transition state for the gas-phase ligand-exchange reaction HfF4 + SiCl4 → HfClF3 + SiCl3F, singlet path / ωB97X-D3(BJ) / length of the developing silicon–fluorine bond: 1.74 Å / forming-bond Si-F Mayer BO: 0.78
product adduct in the gas-phase ligand-exchange reaction of InF3 with SiCl(CH3)3 to give InClF2 and SiF(CH3)3, singlet / ωB97X-D3(BJ) / Si-F bond distance (bond that forms during the reaction): 1.69 Å / MBO(Si–F) for the bond formed during the reaction: 0.77